Calculated properties

a-InGaZnO (In:Ga:Zn = 2:3:1), In atom (bonded to 6 O at 2.10 to 2.47 Å), defect-free, melt-quenched sample 8 by r2SCAN with semicore states (remark: such values missed their lab check, which had only other elements; a learned potential made the glass) → ¹¹⁵In nuclear quadrupole coupling constant (C_Q) 258 MHz